α-PbO2-type GeO2 (space group Pbcn), Au substituting for Ge, 1 in 16 / r2SCAN / substitution energy E_sub 7.00 eV
Mg6PtIn2 (space group P31m, No. 157), Co at the Pt position (CoPt), substitution level 1/6 / r2SCAN / substitution energy E_sub 3.04 eV
BeHgGeSe4 (space group I-4, No. 82), Sb at the Ge position (SbGe), substitution level 1/5 / PBEsol / substitution energy E_sub 1.19 eV
Cr3Si-type Ti3Pt, Ta at the Ti position (TaTi), substitution level 1/24 / r²SCAN+SOC (remark: doubtful: it includes the strain energy of another functional's geometry) / substitution energy E_sub 0.14 eV
TiNb8 (space group I4/mmm, No. 139), Ta at the Nb position (TaNb) (next to 6 Nb and 2 Ti), substitution level 1/24 / r2SCAN / substitution energy E_sub 0.01 eV
TaTi5O12 (space group C2/m), N substituting for O (site 2 of 5), 1 in 24 / BEEF-vdW (remark: doubtful: it includes the strain energy of another functional's geometry) / substitution energy E_sub 3.10 eV
YWC2 (space group Pnma, No. 62), B at the C position (BC) (next to 2 W), substitution level 1/16 / HSE06 / substitution energy E_sub 0.51 eV
Mo2Rh3Co3 (space group P-6m2, No. 187), Mn at the Co position (MnCo), substitution level 1/9 / PBEsol / substitution energy E_sub 0.03 eV
HfZr2N (space group R-3m), F substituting for N, 1 in 7 / HSE06 (remark: doubtful: it includes the strain energy of another functional's geometry) / substitution energy E_sub 0.17 eV
NaInGe (space group F-43m, No. 216), Hg at the Na position (HgNa), substitution level 1/8 / LDA (remark: doubtful: it includes the strain energy of another functional's geometry) / substitution energy E_sub 1.20 eV
Sc3Si2 (space group P4/mbm, No. 127), Al at the Si position (AlSi), substitution level 1/12 / HSE06 / substitution energy E_sub 1.12 eV
3R beta-CuCNS, W at the Cu position (WCu), substitution level 1/8 / r²SCAN+rVV10 / substitution energy E_sub 4.35 eV
stannite Cu2CdSnS4 (space group I-42m), Ca substituting for Cu, 1 in 8 / PBEsol / substitution energy E_sub -2.00 eV
TiPtCu4 (space group F-43m), Ta substituting for Ti, 1 in 4 / LDA (remark: doubtful: it includes the strain energy of another functional's geometry) / substitution energy E_sub 0.48 eV
KRhO2 (space group R-3m, No. 166), Pt at the Rh position (PtRh), substitution level 1/7 / r2SCAN (remark: doubtful: two programs disagree under PBEsol) / substitution energy E_sub 2.11 eV
rock-salt AgBr (space group Fm-3m), O substituting for Br, 1 in 16 / HSE06 (remark: doubtful: the run may have ended in a false, metastable or unconverged electronic or spin state) / substitution energy E_sub 2.85 eV